Calculated properties

At the r2SCAN+rVV10 level, the reaction Mo(MeCp)(CO)2(NO) → MoC8H7NO3* (in which the surface's Si-Si bond parts; Mo(MeCp)(CO)2(NO) = dicarbonyl(methylcyclopentadienyl)(nitrosyl)molybdenum) on Si(100)-(2×1), with one H on each dimer atom (1.18 nm² cell) shows a N-Si distance at the transition state (a bond that the reaction forms, shorter of two) of 2.05 Å, a N-Si distance at the transition state (a bond that the reaction forms, longer of two) of 2.76 Å, an interatomic Si–Si distance at the TS for a bond that breaks of 2.61 Å and a lower bound on the imaginary frequency along the reaction coordinate at the transition state of 151 cm-1.
At the r2SCAN level, an O atom (bonded to 1 In and 2 Ga; 3.03 Å from the defect) at an O vacancy holding one H (charge +1; as H on metal; the missing O was bonded to 3 In and 1 Ga; nearest metals In at 1.9 Å, In at 2.1 Å, Ga at 2.4 Å, In at 2.4 Å and Ga at 3.3 Å) in amorphous InGaZnO₄ (a-InGaZnO₄) (remark: not checked against measurements; a learned potential made the glass; includes a lasting rearrangement of the glass; without the cell's charged background, about 0.2 eV higher per unit of positive charge; with the core hole its sign may differ) shows a ΔE_B(O 1s, initial state) with respect to the pristine-film O average of 0.20 eV and a ΔE_B(O 1s, initial state) with respect to the same site in the defect-free cell of 0.51 eV.
At the r2SCAN+rVV10 level, the etch step (*O)3SiF + HF(g) → (*O)2SiF2 + *OH (HF breaking the Si-O back bond) on amorphous SiO₂ surface bearing 1.4 free OH groups per square nanometer (at the Si that starts bonded to F at 1.58, O at 1.63, O at 1.63 and O at 1.65 Å, whose 1.65 Å bond breaks, 1.45 nm² cell) (remark: one patch of a glass that a learned potential made; one site of one small amorphous model; other bonds change too; the surface is metastable, as it has a lower form) shows a r(Si–F) (newly formed bond, product) of 1.58 Å and a r(O–H) (newly formed bond, product) of 0.96 Å.
According to PBEsol + Boltzmann transport with electron-phonon scattering, Rh₃Ti (space group Pm3̄m, cubic) (remark: the same calculation in r2SCAN missed its lab check on Hall coefficients for a constant mean free path) has an ordinary low-field Hall coefficient R_H at 295 K (negative for electrons) of 2.53 ×10⁻¹⁰ m³/C and a phonon-limited Hall mobility μ_H at 295 K of 23 cm²/Vs.
At the HSE06 (partly with r2SCAN force constants) + T-matrix and Boltzmann transport level, a F dopant on an O site (F(O)) in monoclinic zirconia (space group P2₁/c, monoclinic) (threefold O site, charge +1, no free-carrier scattering, 1e20 defects/cm³, averaged over directions) (remark: the same calculation in r2SCAN missed its lab check on dopants that give free carriers; the defect's scattering is probably a little low; the host's anharmonic force constants fit less well than usual) shows a lattice thermal conductivity reduction at 300 K of 3.0 % and a Δ(1/κ) at 300 K of 2.8 m K/kW.
According to r2SCAN, substitutional Mn on Sc sites at the Al₃Sc(111)/O-terminated α-quartz SiO₂(0001) coincidence interface (substituting on the most compressed Sc site, one solute atom per 0.87 nm², matched at 3:4 surface cells, rotated by 30°, SiO2 strained by 1.7% and 1.7%) (remark: not checked against measurements; an idealized interface, with no sites tried inside the SiO2; the partner has distorted; a lower structure may exist; the solute relaxes over 1 Å off that site) has a ΔE_seg from a substitutional site in bulk Al₃Sc (negative = attractive) of -0.05 eV.
At the r2SCAN level, an O vacancy near the interface of amorphous HfO2 on amorphous InGa3Zn2O8 (6.3 Å into the amorphous InGa3Zn2O8 from interface 1, at a site bonded to 2 Ga + 1 In) (remark: one site in one model; a nearby site is lower; a lower state of another sort isn't counted; a lower structure may be missing; the same calculation in HSE06 missed its lab check) shows a defect effective U parameter centered on charge state +1 of -1.20 eV.
According to r2SCAN + T-matrix and Boltzmann transport, a B interstitial defect (Bᵢ) in gallium nitride (charge +3, no free-carrier scattering, 1e20 defects/cm³) (remark: this method missed its lab check on dopants that give free carriers; the defect's scattering is probably a little low) has an average rate of phonon scattering by defects at 1 THz of 0.45 ns⁻¹, an average rate of phonon scattering by defects at 1.5 THz of 4.2 ns⁻¹, an average rate of phonon scattering by defects at 2 THz of 54 ns⁻¹, an average rate of phonon scattering by defects at 3 THz of 110 ns⁻¹, an average rate of phonon scattering by defects at 4 THz of 98 ns⁻¹ and an average rate of phonon scattering by defects at 6 THz of 120 ns⁻¹.
At the r2SCAN level, calcium fluoride (space group Fm3̄m, cubic) (fluorite-type structure, in tension along [111], other stresses relaxed) shows an E (small strain) of 93 GPa.
According to optB88-vdW on rev-vdW-DF2 geometries, an ordered monolayer of the silanetriol C12H25F3O3Si (O-H* + R-Si(OH)3 → O-Si(OH)2R* + H2O, R = 12,12,12-trifluorododecyl) on OH-terminated α-Al₂O₃(0001) with a bridging OH density of 15.3 nm⁻² (3.41 molecules per nm², 2 per cell) (remark: this kind of calculation missed its lab check; such changes were mostly too negative; the silanes aren't cross-linked) has a work function shift ΔΦ on coating (vacuum-level step, excluding band bending) of 2.70 eV.
According to ωB97M(2)//PBE0-D3(BJ), the gas-phase reaction TaCl2(OiPr)3 → TaCl(OiPr)3 + Cl has a bond dissociation enthalpy at 298 K of 443.4 kJ mol⁻¹.
At the ωB97M-V//ωB97X-D3(BJ) level, the gas-phase ion-pair formation e⁻ + TiCp2Me2 → TiCp2Me⁺ + CH3⁻ + e⁻ (remark: not checked against measurements) shows a 0 K thermochemical limit for the reaction of 7.97 eV.
At the RPBE+D4 level, Ni substituting for Al at the coincidence interface of NiAl(110) with two sheets of graphene (one antisite atom per 1.04 nm², matched at 9:20 surface cells, rotated by 30°, graphene strained by 0.8% and -1.2%) (remark: not checked against measurements; an idealized interface, with no sites tried inside the graphene) shows a segregation energy at the most stable site, relative to a substitutional site in bulk NiAl (negative = favorable segregation) of 0.11 eV.
According to scalar-relativistic r2SCAN, an isolated system of one neutral niobium atom and one neutral palladium atom (lowest electronic state found, the interaction energy over the bare nuclei's repulsion) (remark: not checked against measurements) has a screening function of the repulsive pair potential at 0.3 Å of 0.123, a screening function of the repulsive pair potential at 0.35 Å of 0.0981, a screening function of the repulsive pair potential at 0.4 Å of 0.0782, a screening function of the repulsive pair potential at 0.45 Å of 0.0620, a screening function of the repulsive pair potential at 0.5 Å of 0.0501 and a screening function of the repulsive pair potential at 0.6 Å of 0.0343.
According to r2SCAN, C on O's site in a stack of amorphous HfO2 between W(110) electrodes with 6.2 more O per nm² (1.0 Å from the electrode's outer plane at interface 1, at a site bonded to 1 Hf + 2 W, 8.8×10¹³ per cm²) (remark: one site in one model; another form of the defect shifts it differently; only its sign was checked against measurements) has an electron barrier shift (positive for an increase in effective work function) of -0.03 eV.
According to HSE06, Cl interstitial in amorphous In-Ga-Zn-O (In:Ga:Zn = 4:1:1) (at a site where it rests at charge -1 as a chloride ion, with Cl bonded to Zn at 2.53 Å, In at 2.68 Å, In at 2.71 Å, In at 2.93 Å, Fermi level at the conduction band minimum, against ½Cl2) (remark: a learned potential made the glass; not checked against measurements; one site in one model) has an E_form, charge state -1 of -0.83 eV.
According to r2SCAN on r2SCAN+rVV10 geometries, a C atom (bonded to 2 C and N) of intact adsorbed aniline on amorphous HfO₂ with 6.7 OH groups/nm² (coverage 0.84 per nm²) (remark: one small patch, and a learned potential made the glass) has an initial-state Bader charge of C (no core hole) of 0.38 e, a Bader charge of C with the core hole (hole charge included) of -0.86 e and a number of electrons gained by the adsorbate on core-hole formation from Bader analysis, which overestimates the charge transfer of 0.14.
At the one-shot HSE06 on r2SCAN+rVV10 orbitals and geometries level, a free-standing (01-11) film of 6 cation layers cut from hexagonal (P-3m1) La2O3 (indexed on a 3.9 × 3.9 × 6.1 Å cell, 2×1 cell, with 1 H2O taken up on each face per 55 Å² cell) (remark: not checked against measurements; sensitive to the arrangement of H; the k-mesh can miss a band edge) shows an electron affinity from the bulk CBM, averaged over both surfaces of 0.56 eV.
At the r2SCAN+rVV10 level, a short-circuited metal-ferroelectric-metal capacitor of P4mm PbTiO₃(001) with RuO₂-terminated SrRuO₃(001) as the metal (25 cation planes thick, ending in PbO, cubic perovskite SrRuO3 strained to fit the film, abrupt single-domain model) (remark: not checked against measurements) shows a min. principal electrode strain for lattice matching to the film (tensile > 0) of -1.0 % and a maximum in-plane principal strain applied to the electrode to match the film (positive for tension) of -1.0 %.
At the RPBE//rev-vdW-DF2 level, SiCl₃CH₃ adsorbed on the Si-terminated Mo₅Si₃(110) surface (remark: the same calculation in rev-vdW-DF2 missed its lab check) shows an E_ad (negative = bound) of 0.22 eV and a formation energy relative to CH₄(g), SiH₄(g), HCl(g) and H₂(g) of -1.74 eV.
According to HSE06 + Boltzmann transport with a constant mean free path, InCu₄Sc (space group F4̄3m, cubic) (r2SCAN structure) (remark: the same calculation in r2SCAN missed its lab check; the mean Hall coefficient's sign depends on the scattering that is assumed) has an ordinary low-field Hall coefficient R_H at 295 K (negative for electrons) of 24.2 ×10⁻¹⁰ m³/C.
According to ωB97M-V//r2SCAN+rVV10, AlMe2Cl adsorbed on bare β-Si3N4(0001) (coverage 0.67 per nm², reacted: split into Al (on N), 2 × CH3 (on Si) and Cl (on Si), 2 Al-C and 1 Al-Cl bonds opened) (remark: not checked against measurements; counts from the monomer, though the vapour can be largely dimers; the surface is metastable, as it has a lower form; other products may be lower) has an energy change on reactive adsorption of the gas-phase molecule (negative if exothermic) of -7.41 eV.
According to ωB97X-D3(BJ), the gas-phase addition MoO2(acac)2 + NH3 → MoO(acac)2(NH2)(OH) (acac: acetylacetonate) has a q_Hirshfeld(Mo) in the first reactant of 0.93 e, a bond distance d(H–N) (reactant 2, reacting bond) of 1.01 Å and a BO_Mayer(H–N) of the reacting bond in reactant 2 of 1.00.
At the HSE06+rVV10 on r2SCAN+rVV10 geometries level, one Au atom on free-standing monolayer 1T-SnS2 with two S vacancies, one in each face and as close as they can be (remark: the same calculation in r2SCAN+rVV10 missed its lab check) shows an E_b at the lowest-energy site, relative to the free atom (positive = bound) of 2.58 eV, a ΔE_TS for atom permeation, referenced to the gas-phase atom of -1.89 eV, an energy relative to an adatom on the pristine sheet at its deepest site of -0.91 eV and a saddle-point energy for permeation through the sheet, relative to an adatom on the pristine sheet of -0.22 eV.